DFT results

crystal & space group & case & theory & remark & shortest interatomic distance [Å] \\
\hline
C1 N1 Ti2 V2 & C2/m & - & DFT (PBEsol) & - & 1.978 \\
ZrTi5N6 & C2/m & - & DFT (PBEsol) & - & 2.046 \\
Al1 In3 N6 Sc2 & C2/m & - & DFT-LDA & - & 2.084 \\
KH & Fm-3m & (001) surface, 11.2 Å film & DFT (PBEsol) & doubtful & 2.776 \\
Co1 Fe1 Ni1 & C2/m & - & DFT (PBEsol) & - & 2.440 \\
Al1 As1 In1 P1 & Pm & - & DFT (PBEsol) & - & 2.377 \\
Ge2 Sc2 Se1 Te4 & Cm & - & r2SCAN meta-GGA & - & 2.615 \\
Hf3NbN4 & C2/m & - & DFT (PBE) & - & 2.212 \\
Bi2 Ni3 Sn2 & C2/m & - & r2SCAN meta-GGA & - & 2.612 \\
O4 Ta1 Y1 & P2_1/c & - & DFT (PBE) & - & 1.925 \\
monoclinic TiO & - & - & DFT-LDA & - & 1.956 \\
Ge1 Si1 W1 & C2/m & - & DFT (PBEsol) & - & 2.599 \\